DFT results

Calculations on butanal adsorbed on amorphous SiO2 with 4.1 OH per nm² (1.45 nm² cell) with r2SCAN+rVV10 (remark: one patch of a glass that a learned potential made; the slab has a lower form) yield a closest O···H contact, O of the molecule to H of the surface of 1.80 Å and an adsorbate net charge from Bader analysis of 0.05 e.
With r2SCAN+rVV10, we obtain for dicarbonyl(cyclopentadienyl)(ethyl)ruthenium adsorbed on β-Si3N4(0001) surface terminated with 6.0 OH nm⁻² and 6.0 NH nm⁻² (1.50 nm² periodic slab model) (remark: the slab has a lower form) a closest O···H contact, O of the molecule to H of the surface of 2.10 Å and an adsorbate net charge from Bader analysis of 0.00 e.
Calculations on MoO2Br2 adsorbed on TiN(111), with a full layer of O in the places of the next N, and H on one O in three (0.93 nm² cell) with r2SCAN+rVV10 (remark: crowded by its periodic images; the adsorbed molecule is an ion) yield a closest O···H contact, O of the molecule to H of the surface of 1.52 Å, a maximum relative elongation of the molecule's Mo–Br bonds on adsorption of 3 % and an adsorbate net charge from Bader analysis of -0.54 e.
Calculations on tricarbonyl(trimethylenemethane)ruthenium adsorbed on a full inhibitor layer of acetylacetone (enol) (bound by Hacac + OH* → C5H7O2* + H2O; 3.3 per nm²), less one molecule per cell, on amorphous HfO2 with 6.7 OH per nm² (1.19 nm² cell) with r2SCAN+rVV10 (remark: one patch of a glass that a learned potential made) yield a closest O···H contact, O of the molecule to H of the surface of 2.30 Å, a precursor Ru height relative to the top of the undisturbed layer (highest heavy atom) of 1.5 Å and an adsorbate net charge from Bader analysis of -0.02 e.
With r2SCAN+rVV10, we obtain for dicarbonyl(methylcyclopentadienyl)(nitrosyl)molybdenum adsorbed on a full inhibitor layer of (dimethylamino)trimethylsilane (bound by SiMe3(NMe2) + H* → SiC3H9* + C2H7N; 2.7 per nm²) on amorphous Al2O3 surface with an OH density of 7.2 nm⁻² (1.11 nm² periodic slab model) (remark: one patch of a glass that a learned potential made; the slab has a lower form) a closest O···H contact, O of the molecule to H of the surface of 1.97 Å, a precursor Mo height relative to the top of the undisturbed layer (highest heavy atom) of 1.3 Å and an adsorbate net charge from Bader analysis of -0.01 e.
Calculations on tricarbonyl(trimethylenemethane)ruthenium adsorbed on amorphous WO3 with 4.1 OH per nm² (a model of tungsten's native oxide) (1.46 nm² cell) with r2SCAN+rVV10 (remark: one patch of a glass that a learned potential made) yield a closest O···H contact, O of the molecule to H of the surface of 2.15 Å and an adsorbate net charge from Bader analysis of 0.05 e.